Computed values

formula & symmetry & functional & remark & result \\
\hline
Zn$_2$CdMn$_3$Te$_6$ & P312 & SevenNet-l3i5 (machine-learned potential) & not the ground state & C44 7.53 GPa; ω$_{max}$(Γ) of the simulation cell 161.2 cm^-1 \\
InGaS$_3$ & R3c & PET-OMAD-S (machine-learned potential) & - & C44 15.27 GPa \\
Ca$_2$Ni$_6$P$_5$ & I4/mmm & PET-OMat-S (machine-learned potential) & - & C44 79.14 GPa; Poisson's ratio (Voigt–Reuss–Hill average) 0.269 \\
NiHfO$_3$ & R$\bar{3}$ & DFT-PBE & - & C44 67.64 GPa; ω$_{max}$(Γ) of the simulation cell 636.3 cm^-1; highest spin magnetic moment among all atomic sites 1.572 Bohr magnetons; Poisson's ratio (Voigt–Reuss–Hill average) 0.321; longitudinal sound velocity v$_l$ (polycrystalline) 5.481 km/s; aggregate shear-wave velocity V$_S$ 2.816 km/s \\
ScInAlN3 & P3m1 & PET-OMAD-S (machine-learned potential) & - & C44 103.7 GPa; Poisson's ratio (Voigt–Reuss–Hill average) 0.260; longitudinal sound velocity v$_l$ (polycrystalline) 7.899 km/s; aggregate shear-wave velocity V$_S$ 4.502 km/s; θ$_D$ from elastic constants 676.9 K \\
Ca$_3$La$_3$Pb$_2$ & R$\bar{3}$m & SevenNet-l3i5 (machine-learned potential) & - & C44 11.28 GPa; Poisson's ratio (Voigt–Reuss–Hill average) 0.314; longitudinal sound velocity v$_l$ (polycrystalline) 2.891 km/s; aggregate shear-wave velocity V$_S$ 1.506 km/s; θ$_D$ from elastic constants 155.9 K \\
ordered Ta$_{0.5}$Nb$_{0.5}$C & P$\bar{6}$m2 & PET-OMat-S (machine-learned potential) & - & C44 104.6 GPa \\
TaMoN$_2$ & P6$_3$/mmc & PET-OMAD-S (machine-learned potential) & - & C44 243.2 GPa; Poisson's ratio (Voigt–Reuss–Hill average) 0.231 \\
Mg3S2Te & P31m & DFT-PBEsol & - & C44 13.99 GPa; ω$_{max}$(Γ) of the simulation cell 357.3 cm^-1 \\
SnSi4C3Ge2 & R3m & SevenNet-0 (machine-learned potential) & - & C44 38.32 GPa \\
Th2Al & I4/mcm & PET-MAD-S 1.6 (machine-learned potential) & - & C44 27.73 GPa; Poisson's ratio (Voigt–Reuss–Hill average) 0.310; longitudinal sound velocity v$_l$ (polycrystalline) 3.041 km/s; aggregate shear-wave velocity V$_S$ 1.595 km/s; θ$_D$ from elastic constants 174.3 K \\
ScInGa$_2$O$_6$ & P$\bar{3}$m1 & SevenNet-l3i5 (machine-learned potential) & - & C44 93.05 GPa \\
Mo$_2$AlN$_3$ & R32 & PET-OMat-S (machine-learned potential) & - & C44 113.4 GPa; ω$_{max}$(Γ) of the simulation cell 670.9 cm^-1; Poisson's ratio (Voigt–Reuss–Hill average) 0.334; longitudinal sound velocity v$_l$ (polycrystalline) 7.754 km/s; aggregate shear-wave velocity V$_S$ 3.869 km/s; θ$_D$ from elastic constants 604.7 K \\
ordered Cd$_{0.4}$Hg$_{0.2}$Zn$_{0.4}$S & R3m & PET-MAD-S 1.6 (machine-learned potential) & - & C44 16.77 GPa; Poisson's ratio (Voigt–Reuss–Hill average) 0.357; longitudinal sound velocity v$_l$ (polycrystalline) 4.165 km/s; aggregate shear-wave velocity V$_S$ 1.965 km/s; θ$_D$ from elastic constants 231.2 K \\
In$_2$GaTe$_2$Se & P3m1 & SevenNet-l3i5 (machine-learned potential) & - & C44 23.45 GPa; Poisson's ratio (Voigt–Reuss–Hill average) 0.309; longitudinal sound velocity v$_l$ (polycrystalline) 3.283 km/s; aggregate shear-wave velocity V$_S$ 1.725 km/s; θ$_D$ from elastic constants 189.1 K \\
In5GaP6 & P3m1 & GFN1-xTB (tight binding) & - & C44 24.27 GPa; Poisson's ratio (Voigt–Reuss–Hill average) 0.327; empirical-model Hv 4.089 GPa \\